Computed values

Within r²SCAN+rVV10, ilmenite-type KSbO₃ is found to have a bulk elastic modulus of 82 GPa.
VOF₂ (space group No. 129) (element: V) was studied in PBEsol+U+V (U and V by linear response), where its PBEsol+U+V max. site moment equals 0.73 Bohr magnetons.
RbF·2H2O (space group I4/mcm) was studied in r²SCAN+rVV10, where its formation energy from the elements equals -1.5 eV/atom.
Within r²SCAN+rVV10, K₂CdCl₄ (space group No. 65) is found to have a density of 2.46 g/cm³, an E_compound − E_competing phases of 43 meV atom⁻¹ and an E_coh per atom of 3.12 eV/atom.